| Crystal | System | Functional | Remark | Result |
|---|---|---|---|---|
| V_O with 2 added F near the a-Al₂O₃/a-InGaZnO₄ interface | at a depth of 0.2 Å in amorphous InGaZnO₄ from interface 1 | r2SCAN meta-GGA | one site in one model; a lower structure may be missing; not checked against measurements | passivation reaction energy (negative if exothermic) exchanging atoms with F2 molecules (Fermi level at mid-gap of amorphous InGaZnO4) -5.61 eV; passivation reaction energy (negative if exothermic) from 2 HF, releasing H2 (Fermi level at mid-gap of amorphous InGaZnO4) 0.03 eV |
| bare Ge(100), with buckled dimers (p(2×2)) | surface Ge atom (bonded to 3 Ge, and to Al of the adsorbate; 0.3 Å below the adsorbate-free surface's top heavy atom) beside reacted AlMe3 (split into C2H6Al (on Ge) and CH3 (on Ge)), coverage 0.78 per nm² | PBEsol ΔSCF on r2SCAN+rVV10 geometries | its lab check passed, but had no case like this; a 3p hole stands in for the 3d one; other products may be lower | core-level Ge 3d5/2 binding energy (from the vacuum level of the adsorbate-free surface, calibrated to one measured line) 33.64 eV; core-level Ge 3d5/2 binding-energy shift (relative to the substrate's own line) -0.19 eV |
| gaseous ZrHF2⁻ | singlet, anion of: difluorohydridozirconium | B2GP-PLYP-D3(BJ)//ωB97X-D3(BJ) | - | electronic energy of the triplet relative to the singlet 0.20 eV |
| α-cristobalite SiO₂ (101) with silanol number α_OH = 4.9 nm⁻² (single silanols) | Si atom (in C4H12NO3Si; bonded to N and 2 C, and to O of the surface) of the adsorbed product of the step O-SiMe2(NMe2)* + O3 → O-SiMe(NMe2)(CH2-OOOH)* (earlier: SiMe2(NMe2)2 binds at O-H and loses NMe2 as HNMe2), coverage = 0.61/nm2 | HSE06 ΔSCF on r2SCAN+rVV10 geometries | its lab check passed, but had no case like this; the product may have lower forms | core-level Si 2p3/2 binding energy (from the vacuum level of the adsorbate-free surface, calibrated to one measured line) 107.24 eV; core-level Si 2p3/2 binding-energy shift (relative to the substrate's own line) -1.45 eV |
| interstitial fluorine in an orthorhombic-phase Hf₀.₅Zr₀.₅O₂ stack with (001)-oriented tungsten top and bottom electrodes | 1.9 angstrom from the electrode's outer atomic plane at interface no. 1, 7.5×10¹³ per square centimetre | r2SCAN meta-GGA | one site in one model; only its sign was checked against measurements | shift of the electron barrier (positive if the effective work function rises) -0.03 eV |
| the reaction TaCl5(g) + 9/2 Si2H6(g) → TaSi2(s) + 5/2 SiCl2(g) + 9/2 H2(g) + 9/2 SiH4(g) | - | CCSD(T) with measured sublimation enthalpies and rev-vdW-DF2's formation energy of the solid | - | reaction enthalpy at 298 K 0.70 eV |
| a-InGaZnO (In:Ga:Zn = 3:1:2) | In atom (bonded to 6 O at 1.99 to 2.54 Å), undefected host, quenched structure no. 7 | r2SCAN with semicore states | such values missed their lab check, which had only other elements; a learned potential made the glass | quadrupole coupling C_Q of ¹¹⁵In -448 MHz |
| gas-phase reaction e + IrOBr₂ → IrOBr + Br⁺ + 2e | - | PBE0-D3(BJ)//ωB97X-D3(BJ) | not checked against measurements; includes a large, rough spin-orbit shift | thermochemical threshold energy at 0 K 14.55 eV |
| bare (0001)-oriented ruthenium surface | S atom (in C4H9S; bonded to C, and to 3 Ru of the surface) of reacted BuSH (split into C4H9S (on Ru) and H (on Ru)), coverage = 0.99/nm2 | RPBE ΔSCF on r2SCAN+rVV10 geometries | not checked against measurements; other products may be lower | core-level S 2p3/2 binding-energy shift (relative to S bonded to H and C in gaseous BuSH, after adding the adsorbate-free surface's work function) -1.35 eV |
| Si₂H₆ on F-precovered Ir(111) (11.6 F/nm²) | slab cell with a surface area of 1.03 nm² | rev-vdW-DF2 | this method missed its lab check on clean surfaces; a pose with a barely broken bond is lower; an adsorbate has partly split; an adsorbed state may be short-lived; it may split as it lands | adsorption energy (negative if bound) -3.58 eV |
| HCl on clean InP(110) | intact molecule, surface coverage 0.68 nm^-2 | r2SCAN+rVV10 | at best metastable, as a reacted form is lower in r2SCAN+rVV10 | deformation energy of the surface 0.01 eV; deformation energy of the adsorbate 0.00 eV; interaction energy of the deformed adsorbate and surface -0.38 eV; nonlocal dispersion term of the adsorption energy -0.12 eV; zero-point energy change on adsorption 0.03 eV; highest harmonic wavenumber of the adsorbate 2888 cm-1 |
| gas-phase reaction Ti(OEt)4 → Ti(OH)(OEt)3 + C2H4 | - | CCSD(T)//PBE0-D3(BJ) | not checked against measurements | activation enthalpy at 298 K (one step) 263.2 kJ/mol |
| W (110), bare | reaction Hf(NEtMe)4 → Hf(NEtMe)3* + NEtMe* (Hf(NEtMe)4 = tetrakis(ethylmethylamido)hafnium) at a full inhibitor layer of acetylacetone (enol) (bound by Hacac → C5H7O2* + ½ H2; 2.7 per nm²), 1.48 nm² surface unit cell, gas-phase pressure of 10 Pa | transition-state theory on r2SCAN+rVV10 | not checked against measurements; from a constrained structure, not a true saddle; with estimated vibrations | log10 of the prefactor of the reaction from the adsorbed state in s⁻¹ (250 °C) 9.6; log10 of the rate constant of the reaction from the adsorbed state in s⁻¹ (250 °C) -51.9 |
| zinc-blende gallium arsenide | Cl substitutional on As (Cl_{As}), charge +1, spin 1/2, about C3v symmetry, nucleus: As with 4 Ga at 2.45 Å, 6.16 Å from the atom with the most spin, mean of 3 alike | DD-PBE0 on HSE06 geometries | this charge is never the stable one; the isotropic part lacks core polarization | isotropic ⁷⁵As hyperfine coupling a 87.8 MHz; axial ⁷⁵As hyperfine coupling b (A∥ = a + 2b) 5.87 MHz |
| O dangling bond (backed by one Si) with added H near the interface of SiO2 on Si0.75Ge0.25(110) strained to Si | at a depth of 5.8 Å in amorphous SiO₂ from interface 1 | HSE06 hybrid DFT | one site in one model; a lower structure may be missing; this method missed its lab check | passivation reaction energy (negative if exothermic) exchanging atoms with H2 molecules (Fermi level at mid-gap of Si0.75Ge0.25) -2.06 eV |
| CO/CoSi(100), Co/Si-terminated surface | slab cell with a surface area of 1.17 nm² | RPBE//rev-vdW-DF2 | not checked against measurements | mean adsorption energy per adsorbate (negative if bound) (11.9 per nm²) -0.51 eV |